Simulation summary

ScNi₂P₂ in P-3m1, No. 164, neutral Ni vacancy (V_Ni), 30-atom cell / HSE06 / density of states within about 0.4 eV of the Fermi energy: 0.533 states/eV per atom
LiSi₂As₃ in Imm2, No. 44 / rMS-RPBEl / volume: 22.1 A^3/atom